Calculated properties

Q: What does HSE give for the titanium–vacancy complex (Ti_Si–V_N) in beta-Si3N4 [P63/m] (charge -3, spin 1, on the N site with 3 Si at a mean 1.74 Å, about Cs symmetry, nucleus: Si with 4 N at 1.66 to 1.76 Å, 3.3 Å from the atom with the most spin) (remark: the ground state is unsure; the isotropic part lacks core polarization)?
A: The smallest-magnitude principal value of the ²⁹Si hyperfine tensor is -11.8 MHz, the intermediate-magnitude principal value of the ²⁹Si hyperfine tensor is -12.0 MHz and the ²⁹Si principal hyperfine coupling constant of largest magnitude is -14.5 MHz.

Q: What does HSE give for the oxygen–vacancy complex (O_C–V_C) in 4H-SiC [P63mc] (4H polytype, charge -1, spin 1/2, on the hexagonal site of C and the quasi-cubic site of C, about Cs symmetry, nucleus: Si with 4 C at 1.88 to 1.92 Å, 4.15 Å from the atom with the most spin) (remark: the isotropic part lacks core polarization)?
A: The smallest-magnitude principal value of the ²⁹Si hyperfine tensor is -29.9 MHz, the intermediate-magnitude principal value of the ²⁹Si hyperfine tensor is -30.2 MHz and the ²⁹Si principal hyperfine coupling constant of largest magnitude is -30.6 MHz.

Task: estimate the HSE result for Ge on Si's site next to interstitial Co in diamond cubic Si [Fd-3m] (charge +1, spin 1, about C2v symmetry, nucleus: Si with 3 Si at 2.35 Å and 1 Ge at 2.39 Å, 4.58 Å from the atom with the most spin, mean of 2 alike) (remark: the isotropic part lacks core polarization).
Answer: smallest-magnitude principal value of the ²⁹Si hyperfine tensor -2.96 MHz, intermediate-magnitude principal value of the ²⁹Si hyperfine tensor -3.10 MHz and ²⁹Si principal hyperfine coupling constant of largest magnitude -4.58 MHz

Q: What does HSE give for C on Si's site next to interstitial O in α-quartz SiO2 [P3221] (charge -1, spin 1/2, about C1 symmetry, nucleus: Si with 4 O at 1.58 to 1.63 Å, 3.59 Å from the atom with the most spin) (remark: this charge is never the stable one; the isotropic part lacks core polarization)?
A: The smallest-magnitude principal value of the ²⁹Si hyperfine tensor is 0.63 MHz, the intermediate-magnitude principal value of the ²⁹Si hyperfine tensor is 1.09 MHz and the ²⁹Si principal hyperfine coupling constant of largest magnitude is 1.79 MHz.